Computed values

1. Li2MgNb4O8 in P2/m, monoclinic: r²SCAN for the defects, against the other code's G0W0 band edges p-type limit of EF − EV(G0W0) 0.35 eV, n-type pinning energy below the G0W0 conduction band minimum 1.23 eV
2. scandium oxide fluoride (ScOF) in P21/m, monoclinic: r²SCAN for the defects, against the other code's G0W0 band edges p-type limit of EF − EV(G0W0) 2.33 eV, n-type pinning energy below the G0W0 conduction band minimum 1.36 eV
3. B2Be2O5 in P21, monoclinic: r²SCAN for the defects, against the other code's G0W0 band edges p-type limit of EF − EV(G0W0) 2.80 eV, n-type pinning energy below the G0W0 conduction band minimum 5.66 eV